Computed values

| Crystal | Space group | Method | Result |
|---|---|---|---|
| tetragonal KCo2Si2 | I4/mmm | r²SCAN | formation enthalpy -0.07 eV per atom |
| 2H-CuCoO2 | - | r²SCAN+U+rVV10 | K0 210 GPa |